With r2SCAN+rVV10, we obtain for Be11C4N2 (C2/m) a mass per unit volume of 2.34 g cm⁻³ and a cohesive energy of the solid of 5.43 eV/atom.
With r2SCAN+U+rVV10, we obtain for FeZnCl₄ (No. 166) a mass per unit volume of 3.43 g cm⁻³ and an E_compound − E_competing phases of 9 meV atom⁻¹.
Calculations on LuBe2 (Fd-3m) with DFT-r2SCAN yield a mass per unit volume of 7.57 g cm⁻³, an E_compound − E_competing phases of 142 meV atom⁻¹, a cohesive energy of the solid of 3.97 eV/atom and a N(EF) of 0.38 per eV per atom.
With DFT-r2SCAN, we obtain for KLuO2 (P63/mmc) a mass per unit volume of 6.72 g cm⁻³, an E_compound − E_competing phases of -164 meV atom⁻¹ and a cohesive energy of the solid of 5.73 eV/atom.
Calculations on NbTcO4 (Pc) with DFT-r2SCAN yield a mass per unit volume of 6.25 g cm⁻³, an E_compound − E_competing phases of -1 meV atom⁻¹ and a cohesive energy of the solid of 6.32 eV/atom.
With r2SCAN+U, we obtain for FeF₂ (No. 141) a mass per unit volume of 3.36 g cm⁻³ and an E_compound − E_competing phases of 224 meV atom⁻¹. In experiments on FeF2 (rutile, P42/mnm), the density is 4.28 g/cm³.
Calculations on La₂S₃ (No. 62) with r2SCAN+rVV10 yield a mass per unit volume of 4.98 g cm⁻³, an E_compound − E_competing phases of -77 meV atom⁻¹ and a cohesive energy of the solid of 6.08 eV/atom. Measurements on it find a density of 4.9 g/cm³ (α, pycnometry). Measurements on La2S3 (phase not stated) find a cohesive energy of 6.04 eV per atom (heats of formation).
With r2SCAN+rVV10, we obtain for ordered Rb₁.₅K₀.₅Se (No. 11) a mass per unit volume of 3.45 g cm⁻³, an E_compound − E_competing phases of 0 meV atom⁻¹ and a cohesive energy of the solid of 2.75 eV/atom.
Calculations on RbTe (No. 189) with DFT-r2SCAN yield a mass per unit volume of 3.66 g cm⁻³, an E_compound − E_competing phases of -18 meV atom⁻¹ and a cohesive energy of the solid of 2.53 eV/atom.
With DFT-r2SCAN, we obtain for BaMn2N2 (P-3m1) a mass per unit volume of 6.19 g cm⁻³, an E_compound − E_competing phases of 112 meV atom⁻¹, a cohesive energy of the solid of 4.18 eV/atom and a N(EF) of 0.25 per eV per atom.
Calculations on NaMnTiI7 (R3) with DFT-PBE yield a mass per unit volume of 3.01 g cm⁻³, an E_compound − E_competing phases of 66 meV atom⁻¹ and a cohesive energy of the solid of 2.65 eV/atom.
With DFT-r2SCAN, we obtain for CrCoLa₂O₆ (No. 14) a mass per unit volume of 7.05 g cm⁻³, an E_compound − E_competing phases of 0 meV atom⁻¹ and a cohesive energy of the solid of 6.18 eV/atom.